Simulation summary

compound, case, method, remark, result
gaseous ZrCl(OH), name: chloro(hydroxo)zirconium, PBE0-D3(BJ)//ωB97X-D3(BJ), not checked against measurements; a ground state's spin is unsure, adiabatic ionization energy 6.69 eV; vertical electron affinity 0.78 eV; adiabatic electron affinity 0.84 eV
gaseous NiCl2(NHMe2), name: dichloro(dimethylamine)nickel, r2SCAN-D4//ωB97X-D3(BJ), not checked against measurements; a ground state's spin is unsure, adiabatic ionization energy (the cation is in loosely held pieces) 9.15 eV
gaseous [ZnBr2]2, name: zinc dibromide dimer, PBE0-D3(BJ)//ωB97X-D3(BJ), not checked against measurements, adiabatic ionization energy 10.02 eV; vertical electron affinity 0.79 eV; adiabatic electron affinity (the anion is rearranged) 1.95 eV; anion vertical detachment energy (the anion is rearranged) 3.45 eV
gaseous LaF, name: lanthanum monofluoride, PBE0-D3(BJ)//ωB97X-D3(BJ), -, adiabatic ionization energy 5.55 eV